DFT results

At the r2SCAN level, the (110) surface plane of MgFe2Ir4Be intermetallic (I41/amd) shows a γ_surf of 2.48 J m-2.